DFT results

Within r2SCAN with half a core hole, an O atom (neighbours In at 2.11 Å (which has 5 O), In at 2.14 Å (5 O), In at 2.26 Å (5 O)) in amorphous InGaZnO4 with a low mass density of 4.75 g cm⁻³ (quenched structure 1, no defects, broadening of 1 eV, energy axis shifted so the ZnO peak matches experiment) (remark: not checked against measurements; a learned potential made the glass) is found to have a peak absorption cross section at the oxygen K edge (1st peak out of 2) of 1.09 Mb and an O K-edge absorption cross section at the 2nd of 2 peaks of 0.82 Mb.
Within r2SCAN with half a core hole, an O atom (neighbours Ga at 1.80 Å (which has 4 O), Ga at 1.96 Å (5 O), In at 2.05 Å (7 O)) in a-In-Ga-O (cation ratio In:Ga = 1:1) (quenched structure 1, no defects, broadening of 1 eV, energy axis shifted so the ZnO peak matches experiment) (remark: not checked against measurements; a learned potential made the glass) is found to have a peak absorption cross section at the oxygen K edge (1st peak out of 4) of 1.03 Mb, an O K-edge absorption cross section at the 2nd of 4 peaks of 0.77 Mb, a photoabsorption cross-section σ at the 3rd of 4 O K-edge peaks of 1.04 Mb and a σ_peak (O K-edge, peak 4 of 4) of 0.56 Mb.
Within LAK with a full core hole on r2SCAN geometries, an O atom (neighbours Ga at 1.87 Å (which has 4 O), Zn at 2.01 Å (4 O), In at 2.09 Å (5 O); 2.37 Å from the defect) at an O vacancy (charge +2; the missing O was bonded to 2 In and 1 Zn; nearest metals Zn at 2.1 Å, In at 2.4 Å, In at 2.4 Å, Zn at 3.0 Å and In at 3.3 Å) in amorphous In-Ga-Zn oxide (In:Ga:Zn = 5:1:6) (1 eV broadening, energy scale calibrated to ZnO's measured peak) (remark: not checked against measurements; a learned potential made the glass; includes a lasting rearrangement of the glass) is found to have a peak absorption cross section at the oxygen K edge (1st peak out of 3) of 0.73 Mb, an O K-edge absorption cross section at the 2nd of 3 peaks of 1.07 Mb and a photoabsorption cross-section σ at the 3rd of 3 O K-edge peaks of 0.43 Mb.
Within r2SCAN with a full core hole, an O atom (neighbours Zn at 1.85 Å (which has 3 O), In at 2.09 Å (5 O), Zn at 2.10 Å (4 O), Zn at 2.22 Å (4 O); 2.76 Å from the defect) at an O vacancy (charge 0; the missing O was bonded to 2 In and 3 Zn; nearest metals Zn at 1.7 Å, In at 2.0 Å, Zn at 2.2 Å, Zn at 2.6 Å and In at 2.6 Å) in amorphous In-Zn oxide (In:Zn = 1:1) (1 eV broadening, energy scale calibrated to ZnO's measured peak) (remark: not checked against measurements; a learned potential made the glass) is found to have a peak absorption cross section at the oxygen K edge (1st peak out of 3) of 0.99 Mb, an O K-edge absorption cross section at the 2nd of 3 peaks of 0.75 Mb and a photoabsorption cross-section σ at the 3rd of 3 O K-edge peaks of 0.43 Mb.
Within r2SCAN with a full core hole, the mean spectrum of 32 random O atoms in amorphous-phase Ga2O3 (no defects, spectrum broadened by 1 eV and calibrated in energy to the experimental ZnO peak) (remark: not checked against measurements; a learned potential made the glass) is found to have a peak absorption cross section at the oxygen K edge (1st peak out of 2) of 1.14 Mb and an O K-edge absorption cross section at the 2nd of 2 peaks of 0.83 Mb.
An O atom (neighbours Ga at 1.87 Å (which has 4 O), Ga at 1.97 Å (4 O), Zn at 2.05 Å (6 O), Zn at 2.06 Å (4 O)) in amorphous phase of In-Ga-Zn-O with 2:1:2 cation stoichiometry (quenched structure 3, no defects, broadening of 1 eV, energy axis shifted so the ZnO peak matches experiment) was studied in r2SCAN with half a core hole (remark: not checked against measurements; a learned potential made the glass), where its peak absorption cross section at the oxygen K edge (1st peak out of 3) equals 1.64 Mb, its O K-edge absorption cross section at the 2nd of 3 peaks equals 1.32 Mb and its photoabsorption cross-section σ at the 3rd of 3 O K-edge peaks equals 0.47 Mb.
An O atom (neighbours Ga at 1.88 Å (which has 5 O), Zn at 1.93 Å (4 O), In at 2.11 Å (6 O)) in amorphous phase of In-Ga-Zn-O with 4:2:3 cation stoichiometry (quenched structure 3, no defects, broadening of 1 eV, energy axis shifted so the ZnO peak matches experiment) was studied in r2SCAN with half a core hole (remark: not checked against measurements; a learned potential made the glass), where its peak absorption cross section at the oxygen K edge (1st peak out of 3) equals 0.89 Mb, its O K-edge absorption cross section at the 2nd of 3 peaks equals 0.86 Mb and its photoabsorption cross-section σ at the 3rd of 3 O K-edge peaks equals 0.70 Mb.
Within r2SCAN with half a core hole, an O atom (neighbours Zn at 1.93 Å (which has 5 O), In at 2.10 Å (6 O), In at 2.12 Å (6 O)) in amorphous phase of In-Ga-Zn-O with 1:3:2 cation stoichiometry (quenched structure 3, no defects, broadening of 1 eV, energy axis shifted so the ZnO peak matches experiment) (remark: not checked against measurements; a learned potential made the glass) is found to have a peak absorption cross section at the oxygen K edge (1st peak out of 4) of 0.84 Mb, an O K-edge absorption cross section at the 2nd of 4 peaks of 1.14 Mb, a photoabsorption cross-section σ at the 3rd of 4 O K-edge peaks of 0.85 Mb and a σ_peak (O K-edge, peak 4 of 4) of 0.54 Mb.
An O atom (neighbours Ga at 1.90 Å (which has 5 O), Zn at 1.91 Å (4 O), Zn at 2.01 Å (5 O), Zn at 2.22 Å (4 O)) in amorphous phase of In-Ga-Zn-O with 1:3:6 cation stoichiometry (quenched structure 4, no defects, broadening of 1 eV, energy axis shifted so the ZnO peak matches experiment) was studied in LAK with a full core hole on r2SCAN geometries (remark: not checked against measurements; a learned potential made the glass), where its peak absorption cross section at the oxygen K edge (1st peak out of 3) equals 1.10 Mb, its O K-edge absorption cross section at the 2nd of 3 peaks equals 0.62 Mb and its photoabsorption cross-section σ at the 3rd of 3 O K-edge peaks equals 0.69 Mb.
Within LAK with a full core hole on r2SCAN geometries, an O atom (neighbours Zn at 1.96 Å (which has 4 O), Zn at 2.02 Å (5 O), In at 2.13 Å (6 O), In at 2.16 Å (6 O)) in amorphous phase of In-Ga-Zn-O with 5:1:3 cation stoichiometry (quenched structure 2, no defects, broadening of 1 eV, energy axis shifted so the ZnO peak matches experiment) (remark: not checked against measurements; a learned potential made the glass) is found to have a peak absorption cross section at the oxygen K edge (1st peak out of 2) of 0.86 Mb and an O K-edge absorption cross section at the 2nd of 2 peaks of 0.96 Mb.
An O atom (neighbours Zn at 1.93 Å (which has 4 O), Zn at 2.01 Å (4 O), Zn at 2.03 Å (4 O), In at 2.11 Å (5 O)) in amorphous phase of In-Ga-Zn-O with 1:1:2 cation stoichiometry (quenched structure 2, no defects, broadening of 1 eV, energy axis shifted so the ZnO peak matches experiment) was studied in r2SCAN with a full core hole (remark: not checked against measurements; a learned potential made the glass), where its peak absorption cross section at the oxygen K edge (1st peak out of 4) equals 1.17 Mb, its O K-edge absorption cross section at the 2nd of 4 peaks equals 0.86 Mb, its photoabsorption cross-section σ at the 3rd of 4 O K-edge peaks equals 0.45 Mb and its σ_peak (O K-edge, peak 4 of 4) equals 0.44 Mb.
Within LAK with a full core hole on r2SCAN geometries, an O atom (neighbours In at 2.02 Å (which has 5 O), In at 2.04 Å (5 O), In at 2.15 Å (4 O); 3.19 Å from the defect) at an O vacancy (charge 0; the missing O was bonded to 2 In and 1 Ga; nearest metals In at 1.7 Å, In at 1.8 Å, Ga at 2.2 Å, In at 3.6 Å and Zn at 3.8 Å) in amorphous In-Ga-Zn oxide (In:Ga:Zn = 10:1:1) (1 eV broadening, energy scale calibrated to ZnO's measured peak) (remark: not checked against measurements; a learned potential made the glass; it may ionize in a larger cell) is found to have a peak absorption cross section at the oxygen K edge (1st peak out of 4) of 0.84 Mb, an O K-edge absorption cross section at the 2nd of 4 peaks of 0.60 Mb, a photoabsorption cross-section σ at the 3rd of 4 O K-edge peaks of 0.62 Mb and a σ_peak (O K-edge, peak 4 of 4) of 0.42 Mb.
An O atom (neighbours In at 2.07 Å (which has 6 O), In at 2.07 Å (5 O), In at 2.11 Å (6 O)) in a-In-Ga-O (cation ratio In:Ga = 3:1) (quenched structure 4, no defects, broadening of 1 eV, energy axis shifted so the ZnO peak matches experiment) was studied in LAK with a full core hole on r2SCAN geometries (remark: not checked against measurements; a learned potential made the glass), where its peak absorption cross section at the oxygen K edge (1st peak out of 2) equals 1.04 Mb and its O K-edge absorption cross section at the 2nd of 2 peaks equals 0.71 Mb.
An O atom (neighbours In at 2.08 Å (which has 6 O), In at 2.15 Å (5 O), In at 2.16 Å (5 O), In at 2.26 Å (6 O)) in amorphous-phase In2O3 (quenched structure 1, no defects, broadening of 1 eV, energy axis shifted so the ZnO peak matches experiment) was studied in r2SCAN with a full core hole (remark: not checked against measurements; a learned potential made the glass), where its peak absorption cross section at the oxygen K edge (1st peak out of 2) equals 1.01 Mb and its O K-edge absorption cross section at the 2nd of 2 peaks equals 1.03 Mb.
Within r2SCAN with half a core hole, the mean spectrum of 8 random O atoms in amorphous phase of In-Ga-Zn-O with 4:1:1 cation stoichiometry (quenched structure 3, no defects, broadening of 1 eV, energy axis shifted so the ZnO peak matches experiment) (remark: not checked against measurements; a learned potential made the glass) is found to have a peak absorption cross section at the oxygen K edge (1st peak out of 2) of 1.02 Mb and an O K-edge absorption cross section at the 2nd of 2 peaks of 0.89 Mb.
Within LAK with a full core hole on r2SCAN geometries, an O atom (neighbours Ga at 2.00 Å (which has 5 O), Zn at 2.09 Å (4 O), Ga at 2.10 Å (5 O), In at 2.10 Å (5 O)) in amorphous phase of In-Ga-Zn-O with 1:2:1 cation stoichiometry (quenched structure 1, no defects, broadening of 1 eV, energy axis shifted so the ZnO peak matches experiment) (remark: not checked against measurements; a learned potential made the glass) is found to have a peak absorption cross section at the oxygen K edge (1st peak out of 3) of 1.04 Mb, an O K-edge absorption cross section at the 2nd of 3 peaks of 0.59 Mb and a photoabsorption cross-section σ at the 3rd of 3 O K-edge peaks of 0.93 Mb.
Within r2SCAN with half a core hole, an O atom (neighbours Zn at 2.00 Å (which has 4 O), In at 2.15 Å (5 O), In at 2.19 Å (5 O), In at 2.20 Å (6 O)) in amorphous phase of In-Ga-Zn-O with 3:1:2 cation stoichiometry (quenched structure 2, no defects, broadening of 1 eV, energy axis shifted so the ZnO peak matches experiment) (remark: not checked against measurements; a learned potential made the glass) is found to have a peak absorption cross section at the oxygen K edge (1st peak out of 2) of 1.37 Mb and an O K-edge absorption cross section at the 2nd of 2 peaks of 0.78 Mb.
An O atom (neighbours Ga at 1.82 Å (which has 4 O), Zn at 1.92 Å (4 O), In at 2.15 Å (4 O); 2.68 Å from the defect) at an O vacancy (charge +2; the missing O was bonded to 2 Ga and 1 Zn; nearest metals Zn at 2.6 Å, Ga at 3.0 Å, Zn at 3.1 Å, Ga at 3.1 Å and In at 3.1 Å) in amorphous phase of In-Ga-Zn-O with 1:1:4 cation stoichiometry (broadening = 1 eV, energy calibrated to expt. ZnO peak) was studied in LAK with a full core hole on r2SCAN geometries (remark: not checked against measurements; a learned potential made the glass; includes a lasting rearrangement of the glass), where its peak absorption cross section at the oxygen K edge (1st peak out of 2) equals 1.02 Mb and its O K-edge absorption cross section at the 2nd of 2 peaks equals 0.43 Mb.
An O atom (neighbours Ga at 1.92 Å (which has 5 O), Zn at 2.03 Å (5 O), In at 2.14 Å (6 O), In at 2.28 Å (6 O)) in amorphous phase of In-Ga-Zn-O with 2:2:1 cation stoichiometry (quenched structure 1, no defects, broadening of 1 eV, energy axis shifted so the ZnO peak matches experiment) was studied in r2SCAN with a full core hole (remark: not checked against measurements; a learned potential made the glass), where its peak absorption cross section at the oxygen K edge (1st peak out of 3) equals 0.96 Mb, its O K-edge absorption cross section at the 2nd of 3 peaks equals 0.62 Mb and its photoabsorption cross-section σ at the 3rd of 3 O K-edge peaks equals 0.89 Mb.
Within r2SCAN with a full core hole, an O atom (neighbours Zn at 1.95 Å (which has 4 O), Zn at 2.00 Å (4 O), Zn at 2.03 Å (4 O), Zn at 2.10 Å (4 O)) in a-In-Zn-O (cation ratio In:Zn = 1:3) (quenched structure 4, no defects, broadening of 1 eV, energy axis shifted so the ZnO peak matches experiment) (remark: not checked against measurements; a learned potential made the glass) is found to have a peak absorption cross section at the oxygen K edge (1st peak out of 2) of 1.35 Mb and an O K-edge absorption cross section at the 2nd of 2 peaks of 0.62 Mb.